First-principles data

Compound, Symmetry, System, Functional, Remark, Energy of formation [eV]
CuIr3, C2/m, "neutral vacancy on the Ir sublattice (next to 4 Cu and 8 Ir), 36-site supercell, μ_Ir at the Ir-rich limit", BEEF-vdW, doubtful: it includes the strain energy of another functional's geometry, 1.50
PtRhV2, Cmmm, "neutral vacancy on the vanadium sublattice, 32-atom simulation cell, with respect to the elemental phases", SevenNet-l3i5 (machine-learned potential), -, 1.46
W3MoS7Se, Pm, "neutral W interstitial, 24-atom cell, from the pure elements", optB88-vdW, doubtful: it includes the strain energy of another functional's geometry, 3.93
AlPtSc, Pnma, "neutral Al interstitial, 24-atom simulation cell, with respect to the elemental phases", MS-B86bl, doubtful: it includes the strain energy of another functional's geometry, 2.18
In2ZnTi9, P4/mmm, "neutral vacancy on the Ti sublattice (site 4 of 4), 24-atom simulation cell, with respect to the elemental phases", r2SCAN, -, 2.09
MgRbH2F, P4/mmm, "neutral vacancy on the Mg sublattice, 40-atom simulation cell, with respect to the elemental phases", r2SCAN, -, 6.55
Zn3Cu3Au2, Pmmm, "neutral C at an interstitial site, 32-atom simulation cell, with respect to the elemental phases", HSE06, doubtful: it includes the strain energy of another functional's geometry, 3.31
SnZn2Se4, P-42m, "neutral Zn interstitial, 28-atom simulation cell, with respect to the elemental phases", PBEsol, -, -0.05
Ti5Pt4NiGe5, Cm, "neutral Ge vacancy (site 2 of 5), 45-atom cell, from the pure elements", r2SCAN+rVV10, -, 4.34
Ta2W2S7Te, P1, "neutral Ta vacancy (6-fold site), 24-atom cell, from the pure elements", PET-OMAD-S (machine-learned potential), doubtful: it includes the strain energy of another functional's geometry, 6.85
ordered Zr0.75Hf0.25O2, Pmm2, "neutral vacancy on the O sublattice (site 2 of 6), 24-atom simulation cell, with respect to the elemental phases", MACE-MPA-0+D3(BJ) (machine-learned potential), -, 5.88
quadruple perovskite Mn7BiO12, Cm, "neutral vacancy on the Mn sublattice (site 3 of 5), 40-atom simulation cell, with respect to the elemental phases", PBEsol, -, 2.02